Simulation summary

[r²SCAN + T-matrix and Boltzmann transport] wurtzite GaN in P6₃mc, hexagonal, substitutional chromium impurity at the gallium site, defect charge +1, spin moment 2 μB, concentration 1·10²⁰ cm⁻³, neglecting scattering by free electrons and holes (remark: this method missed its lab check on dopants that give free carriers; the defect's scattering is probably a little low; leaves out scattering by the defect's spin or reorientation; the change in the bonds probably reaches beyond the atoms calculated): defect contribution to the mean phonon scattering rate at 1 THz = 0.010 ns⁻¹, defect contribution to the mean phonon scattering rate at 1.5 THz = 0.057 ns⁻¹, defect contribution to the mean phonon scattering rate at 2 THz = 0.20 ns⁻¹, defect contribution to the mean phonon scattering rate at 3 THz = 1.1 ns⁻¹, defect contribution to the mean phonon scattering rate at 4 THz = 4.1 ns⁻¹, defect contribution to the mean phonon scattering rate at 6 THz = 20 ns⁻¹
[PBEsol (partly with r²SCAN force constants) + T-matrix and Boltzmann transport] cubic C in Fd3̄m, cubic, substitutional ruthenium, charge q = 0, n_def = 1×10²⁰ cm⁻³ (remark: the same calculation in r2SCAN missed its lab check; from a small supercell, whose images affect the defect strongly): defect contribution to the mean phonon scattering rate at 4 THz = 7.7 ns⁻¹, defect contribution to the mean phonon scattering rate at 6 THz = 1000 ns⁻¹, defect contribution to the mean phonon scattering rate at 8 THz = 95 ns⁻¹, defect contribution to the mean phonon scattering rate at 12 THz = 48 ns⁻¹, defect contribution to the mean phonon scattering rate at 16 THz = 110 ns⁻¹, defect contribution to the mean phonon scattering rate at 24 THz = 100 ns⁻¹
[HSE06 (partly with r²SCAN force constants) + T-matrix and Boltzmann transport] rhombohedral Ga1 In1 O4 Zn1 in R3m, rhombohedral, substitutional selenium impurity at the oxygen site, ordered configuration, O site (1 Ga, 3 Zn neighbors), charge state q = 0, n_def = 1 × 10²⁰ cm⁻³ (remark: the same calculation in r2SCAN missed its lab check; the real, disordered material conducts heat much less well): defect contribution to the mean phonon scattering rate at 0.5 THz = 0.013 ns⁻¹, defect contribution to the mean phonon scattering rate at 1 THz = 0.29 ns⁻¹, defect contribution to the mean phonon scattering rate at 1.5 THz = 3.1 ns⁻¹, defect contribution to the mean phonon scattering rate at 2 THz = 60 ns⁻¹, defect contribution to the mean phonon scattering rate at 3 THz = 63 ns⁻¹, defect contribution to the mean phonon scattering rate at 4 THz = 74 ns⁻¹
[HSE06 (partly with r²SCAN force constants) + T-matrix and Boltzmann transport] zinc-blende AlP, substitutional yttrium impurity at the aluminum site, charge q = 0, n_def = 1×10²⁰ cm⁻³ (remark: the same calculation in r2SCAN missed its lab check; from a small supercell, whose images affect the defect strongly): defect contribution to the mean phonon scattering rate at 1 THz = 0.82 ns⁻¹, defect contribution to the mean phonon scattering rate at 1.5 THz = 12 ns⁻¹, defect contribution to the mean phonon scattering rate at 2 THz = 500 ns⁻¹, defect contribution to the mean phonon scattering rate at 3 THz = 84 ns⁻¹, defect contribution to the mean phonon scattering rate at 4 THz = 96 ns⁻¹, defect contribution to the mean phonon scattering rate at 6 THz = 72 ns⁻¹
[HSE06 (partly with r²SCAN force constants) + T-matrix and Boltzmann transport] wurtzite AlN in P6₃mc, hexagonal, substitutional antimony impurity at the aluminum site, charge q = 0, n_def = 1×10²⁰ cm⁻³ (remark: the same calculation in r2SCAN missed its lab check): defect contribution to the mean phonon scattering rate at 2 THz = 21 ns⁻¹, defect contribution to the mean phonon scattering rate at 3 THz = 310 ns⁻¹, defect contribution to the mean phonon scattering rate at 4 THz = 170 ns⁻¹, defect contribution to the mean phonon scattering rate at 6 THz = 100 ns⁻¹, defect contribution to the mean phonon scattering rate at 8 THz = 120 ns⁻¹, defect contribution to the mean phonon scattering rate at 12 THz = 120 ns⁻¹
[PBEsol (partly with r²SCAN force constants) + T-matrix and Boltzmann transport] cubic GaAs, oxygen interstitial, -2 charge state, 1 × 10²⁰ defects per cm³, excluding phonon scattering by free carriers (remark: the same calculation in r2SCAN missed its lab check on dopants that give free carriers; the defect's scattering is probably a little low): defect contribution to the mean phonon scattering rate at 0.5 THz = 0.079 ns⁻¹, defect contribution to the mean phonon scattering rate at 1 THz = 1.6 ns⁻¹, defect contribution to the mean phonon scattering rate at 1.5 THz = 19 ns⁻¹, defect contribution to the mean phonon scattering rate at 2 THz = 86 ns⁻¹, defect contribution to the mean phonon scattering rate at 3 THz = 56 ns⁻¹, defect contribution to the mean phonon scattering rate at 4 THz = 59 ns⁻¹
[PBEsol (partly with r²SCAN force constants) + T-matrix and Boltzmann transport] 3C-SiC in F4̄3m, cubic, substitutional molybdenum impurity at the silicon site, 1×10^20 uncharged defects per cm³, each with 2 unpaired electrons (remark: the same calculation in r2SCAN missed its lab check; leaves out scattering by the defect's spin or reorientation; from a small supercell, whose images affect the defect strongly): defect contribution to the mean phonon scattering rate at 2 THz = 1.0 ns⁻¹, defect contribution to the mean phonon scattering rate at 3 THz = 17 ns⁻¹, defect contribution to the mean phonon scattering rate at 4 THz = 630 ns⁻¹, defect contribution to the mean phonon scattering rate at 6 THz = 66 ns⁻¹, defect contribution to the mean phonon scattering rate at 8 THz = 86 ns⁻¹, defect contribution to the mean phonon scattering rate at 12 THz = 82 ns⁻¹
[r²SCAN + T-matrix and Boltzmann transport] monoclinic HfO₂, substitutional carbon impurity at the hafnium site, 1×10²⁰ cm⁻³ defects in the -4 charge state, C displaced on relaxation into an interstitial–vacancy-like pair, without phonon–carrier scattering (remark: this method missed its lab check on dopants that give free carriers; the defect's scattering is probably a little low; the host's anharmonic force constants fit less well than usual): defect contribution to the mean phonon scattering rate at 1.5 THz = 24 ns⁻¹, defect contribution to the mean phonon scattering rate at 2 THz = 84 ns⁻¹, defect contribution to the mean phonon scattering rate at 3 THz = 150 ns⁻¹, defect contribution to the mean phonon scattering rate at 4 THz = 140 ns⁻¹, defect contribution to the mean phonon scattering rate at 6 THz = 170 ns⁻¹, defect contribution to the mean phonon scattering rate at 8 THz = 180 ns⁻¹